First-principles data

[r²SCAN-D4//ωB97X-D3(BJ)] gas-phase reaction Pt(acac)2 + BCl3 → Pt(acac)Cl + BCl2OC(CH3)(CHC(CH3)(O)), acac: acetylacetonate (remark: not checked against measurements): transition-state enthalpy at 298 K (relative to the separated reactants, singlet path, step 2 of 2) = 1.6 kJ/mol
[PBEsol] B interstitial at the metastable configuration of the coincidence-lattice interface between Al-terminated θ-CuAl2(001) and Ta-terminated WC-type TaN(0001), one impurity atom per 1.08 nm², near-coincidence match of 3:15 surface cells, in-plane rotation 15°, misfit accommodated by straining TaN 0.1% and -3.7% (remark: the same calculation in r2SCAN missed its lab check; an idealized interface, with no sites tried inside the TaN; the clean interface may be only metastable; the fracture surfaces are metastable; the conductor would break within itself first): Rice-Wang change in the work of separation per solute atom (negative if embrittling) (solute on the CuAl2 fracture surface) = 0.52 eV
[RPBE//rev-vdW-DF2] MoO2Br2 adsorbed on the H-precovered (7.3 nm⁻²), Si-terminated (112) surface of tetragonal MoSi2, slab area 1.24 × 10⁻¹⁴ cm² per cell (remark: the same calculation in rev-vdW-DF2 missed its lab check on clean surfaces; the surface itself rearranges; the layer rearranges into a higher form than its reference, and a lower one may exist; an adsorbed state may be short-lived): change in adsorption energy from the clean surface (positive if weaker) = 0.56 eV
[TASK] Cl_i point defect near the interface of a-HfO2 on a-InGaZn4O7, 3.2 Å into the amorphous InGaZn4O7 from interface 2, bonded to 3 Hf + 1 In + 1 Zn at charge +3, bonded to 2 Zn at charge -1 (remark: one site in one model; includes a wider rearrangement of the stack; involves a charge at which the stack's own anions bond to each other; not converged with the cell's size; its depth differs with its charge; the same calculation in HSE06 missed its lab check): effective correlation energy U (charge +2) = 0.31 eV, effective correlation energy U (charge +1) = 0.80 eV
[harmonic transition-state theory on r²SCAN+rVV10//rev-vdW-DF2] surface reaction MoBr4_ad → MoBr3_ad + Br_ad on Si-terminated Mo3Si(110) in the presence of 5.9 coadsorbed I per nm², slab area 1.35 × 10⁻¹⁴ cm² per cell (remark: the same calculation in rev-vdW-DF2 missed its lab check on clean surfaces' barriers; any barrier to entering the layer is left out; may be too fast, as any rise to the separated fragments isn't counted): log10 of the reaction probability per collision from the gas (300 °C, if the layer doesn't block it) = -7.7
[HSE06 on r²SCAN geometries] amorphous In-Ga-Zn-O (In:Ga:Zn = 1:1:4), O atom (bonded to 2 In, 1 Ga and 1 Zn; 2.85 Å from the defect) at an O vacancy holding two H (charge 0; as two H on metals; the missing O was bonded to 2 In and 2 Zn; nearest metals In at 2.0 Å, Zn at 2.1 Å, Zn at 2.2 Å, In at 2.9 Å and Ga at 3.1 Å) (remark: such values missed their lab check; a learned potential made the glass): quadrupole coupling C_Q of ¹⁷O = -1.69 MHz
[HISS] Ga_i point defect near the interface of a-Al2O3 on a-InGaZn4O7, 1.0 Å into the amorphous InGaZn4O7 from interface 1, bonded to 5 O at charge +3, bonded to 3 O + 1 Zn at charge +1, Fermi level at the VBM of amorphous InGaZn4O7, against α-Ga (remark: one site in one model; includes a wider rearrangement of the stack; the defect moves or rebonds away from this site; a hybrid's energy for a metal is a doubtful reference; not checked against measurements): formation energy (charge +3) = -9.63 eV, formation energy (charge +2) = -5.26 eV, formation energy (charge +1) = -2.72 eV
[r²SCAN+rVV10] NH2/NH-terminated β-Si3N4(0001) (6.0 NH2 nm⁻², 6.0 NH nm⁻²), band of the Hf-N stretch of NH2 bonded to Hf (the lower in wavenumber of 2 such; one mode per cell) at the reacting site before the step N-HfCl(NH2)2* + NH3 → N-Hf(NH2)3* + HCl (earlier: HfCl4 binds at N-H and loses Cl as HCl, then NH3 replaces the grafted group's Cl with NH2, releasing HCl (twice)), computational cell 1.5 nm² in area (remark: such values missed their lab check in r2SCAN+rVV10; less sure, as it couples to atoms that were held): harmonic wavenumber = 486 cm-1
[r²SCAN+rVV10] hydroxylated (0001) surface of hexagonal La2O3 with 10.0 OH groups per square nanometer, band of the O-H stretch of weakly hydrogen-bonded OH bonded to three La (the lower in wavenumber of 2 such; one mode per cell) at the reacting site before the step O-H* + HfCl4 → O-HfCl3* + HCl, computational cell 1.2 nm² in area (remark: such values missed their lab check in r2SCAN+rVV10; one of several forms of this termination; rough for a hydrogen-bonded group): anharmonic wavenumber (Morse estimate) = 3526 cm-1
[r²SCAN] amorphous Ga-Zn-O with Ga:Zn = 1:5, O atom (bonded to 1 Ga and 2 Zn; to 1 Ga and 3 Zn without the defect; 2.78 Å from the defect) at interstitial H (charge -1; as H on metal; nearest metals Zn at 1.6 Å, Ga at 1.7 Å, Ga at 3.1 Å, Zn at 3.2 Å and Zn at 3.4 Å) (remark: such values missed their lab check; a learned potential made the glass; usually not the lowest form at this charge): quadrupole coupling C_Q of ¹⁷O = 4.28 MHz, field-gradient asymmetry η = 0.60
[r²SCAN+rVV10] α-cristobalite SiO2(101) with 4.9 single silanols per nm², reaction O-Sn(OMe)3* + H2O → O-Sn(OH)(OMe)2* + MeOH (co-reactant's ligand exchange; following O-H* + Sn(OMe)4 → O-Sn(OMe)3* + MeOH; the grafted Sn is bonded to one O and one OH of the surface), 1.63 nm² cell: highest occupied level of the slab (after the step, with any gaseous product gone, relative to vacuum) = -7.21 eV, lowest unoccupied level of the slab (after the step, with any gaseous product gone, relative to vacuum) = -2.78 eV, change in the cell's outward dipole (after the step, with any gaseous product gone, from the surface before the step) = -0.03 e Å
[PBE0-D3(BJ)/SMD//B3LYP-D4] oxidation of the Ge–Ge bond in the germanium cluster model Ge(GeH3)3–GeH3 by ClO⁻ in aqueous solution, single-step oxidation in 1 M etchant, 3 extra water molecules treated explicitly (remark: this method missed its lab check; only the oxidant's O transfer was searched, and its Cl transfer may be much faster; ωB97M-V's barriers for Ge and SiGe are far above those from measured etch rates): Gibbs energy barrier at 25 °C (largest rise from the reactants or any minimum reached first) = 101.5 kJ/mol, log10 of the Eyring rate per bond in s⁻¹ (25 °C, 1 mol/L of etchant) = -5.0
[r²SCAN with half a core hole] amorphous In-Zn-O with In:Zn = 1:2, O atom (neighbours Zn at 2.02 Å (which has 4 O), Zn at 2.02 Å (4 O), Zn at 2.05 Å (4 O), In at 2.15 Å (5 O); 1.66 Å from the defect) at an O vacancy (charge +2; the missing O was bonded to 1 In and 3 Zn; nearest metals Zn at 1.8 Å, In at 2.5 Å, Zn at 2.5 Å, Zn at 2.6 Å and In at 3.3 Å) (remark: such values missed their lab check; a learned potential made the glass; includes a lasting rearrangement of the glass): shift of the onset of the O K-edge absorption (relative to the same atom without the defect) = -0.39 eV, shift of the centroid of the O K-edge absorption (relative to the same atom without the defect) = -0.28 eV
[r²SCAN+rVV10//rev-vdW-DF2] reaction Al(C2H5)(acac)* → Al(acac)* + C2H5* on Al/Cu-terminated η2-CuAl(001) (axes b < c < a), acac: acetylacetonate (remark: the same calculation in rev-vdW-DF2 missed its lab check; the barrier may be too low, as DFT didn't follow the whole path; a much lower path may exist): activation barrier from the adsorbed reactant = 1.78 eV
[DD-r²SCAN] β-Ga2O3 (C2/m), Re on Ga's site, on the Ga site with 4 O neighbours at a mean 1.84 Å, net spin 0 μB at charge +4 and 1 μB at charge +3, in a metastable form at charge +3 (remark: such values missed their lab check): vertical emission energy if radiative (electron capture at charge +4) = 2.34 eV, vertical photoionization energy (electron release from charge +3) = 5.42 eV
[r²SCAN+rVV10 on rescaled r²SCAN geometries] RuTi (Pm-3m, #221), N at a vacancy trap on the Ru sublattice, relative to the vacancy-free host, N adjacent to 1 Ru and 4 Ti, NH3 as N source and H2 as by-product, pure Ru as reservoir for the removed Ru (remark: not checked against measurements): solution energy (without zero-point energy) = 1.91 eV, solution energy (with zero-point energy from r2SCAN) = 1.49 eV
[ωB97M-V/SMD//B3LYP-D4] the aqueous cleavage of the Si-Si bond of Si(SiH3)2F-SiH3 (a cluster model of silicon) by F⁻ with NH4⁺, 3 further explicit waters, etchant at 1 mol/L, its parts already together, associative path (remark: this method missed its lab check; B3LYP-D4 and ωB97M-V disagree, so the saddle may be misplaced): gas-phase electronic part of the Gibbs energy barrier at 25 °C = 42.3 kJ/mol, continuum solvation part of the Gibbs energy barrier at 25 °C = -12.7 kJ/mol, zero-point part of the Gibbs energy barrier at 25 °C = -7.6 kJ/mol, thermal enthalpy part of the Gibbs energy barrier at 25 °C = 1.9 kJ/mol, entropic (-TΔS) part of the Gibbs energy barrier at 25 °C = 51.5 kJ/mol
[r²SCAN] ZrC (Fm-3m), Hf migration by the vacancy mechanism, on Zr's site, paired with a vacancy of Zr (remark: this method missed its lab check; a lower resting form isn't counted; a lower path may be missing): activation energy of diffusion at a fixed vacancy concentration = 5.07 eV
[harmonic transition-state theory on r²SCAN+rVV10//rev-vdW-DF2] *Si2H6 → *SiH3SiH2 + *H on Ru(0001) predosed with fluorine to 11.8 atoms nm⁻², slab area 1.02 × 10⁻¹⁴ cm² per cell (remark: the same calculation in rev-vdW-DF2 missed its lab check on clean surfaces' barriers; the barrier may be too high, as the path starts above the reactants' lowest state; any barrier to entering the layer is left out; an earlier saddle may be higher): log10 of the reaction probability per collision from the gas (300 °C, if the layer doesn't block it) = 0.0
[transition-state theory with Eckart tunneling on PW6B95-D3(BJ)//ωB97X-D3(BJ)] gas-phase conversion of WOCl4 to WO(CH3CH2O)Cl3 via protonolysis by CH3CH2OH with release of HCl (remark: the same calculation in ωB97M-V missed its lab check on rates; overstated, as the saddle lies below the reactants): log10 of the rate constant in cm³ molecule⁻¹ s⁻¹ (100 °C, high-pressure limit) = -14.5, log10 of the rate constant in cm³ molecule⁻¹ s⁻¹ (200 °C, high-pressure limit) = -14.5, log10 of the rate constant in cm³ molecule⁻¹ s⁻¹ (300 °C, high-pressure limit) = -14.5, log10 of the rate constant in cm³ molecule⁻¹ s⁻¹ (400 °C, high-pressure limit) = -14.5
[r²SCAN+rVV10 + harmonic transition-state theory] a regular Al-Sn bond near the interface of amorphous Al2O3 on SnO(001), 0.7 Å into the SnO from interface 1, total charge 0, reaction: Al-Sn + HF → Al-F + H-Sn (remark: one path at one site in one model; may include a change elsewhere in the stack; more than one step, with one saddle converged; only H's modes are counted, with one too many at the saddle; no tunnelling; not checked against measurements): kinetic isotope effect on the forward rate, hydrogen over deuterium (at 125 °C) = 2.5, kinetic isotope effect on the forward rate, hydrogen over deuterium (at 400 °C) = 1.6
[HSE06] an O vacancy near the interface of Al2O3 on As-terminated GaAs(001), 1.8 Å into the amorphous Al2O3 from interface 1, the upper As-terminated (001) face of GaAs against Al2O3, at a site bonded to 3 Al (remark: one site in one model): net spin moment (charge state 0) = 0.00 μB, shortest distance across the vacancy, Al-Al (charge state 0) = 2.58 Å
[r²SCAN + one-dimensional multiphonon theory with HSE06 coupling] InP, Pt_In defect, overall spin moment 3 μB when the defect charge is 0, 2 μB when it is -1 (remark: the spin is unsure; from an extrapolated curve; such values missed their lab check badly, and real capture can be far faster): direct multiphonon capture cross-section at 300 K (electron capture at charge 0) = 4.2e-17 cm²
[PBEsol on HSE06 geometries] monoclinic HfO2 (P21/c), Tc on Hf's site, charge +1, spin 1, about C1 symmetry, nucleus: O with 1 Tc at 1.99 Å and 2 Hf at 2.09 Å, 1.99 Å from the atom with the most spin: isotropic ¹⁷O hyperfine coupling a = -2.14 MHz, axial ¹⁷O hyperfine coupling b (A∥ = a + 2b) = -2.93 MHz, quadrupole coupling eQVzz/h of ¹⁷O = -3.72 MHz, net spin on the atom (in its Voronoi cell) = 0.046 electrons